Calculated properties

crystal	symmetry	method	remark	volume [Å³ per atom]
VMnFeGa	#216	r²SCAN	doubtful	13.3
CuV2Si2	#127	GGA-PBEsol	-	12.7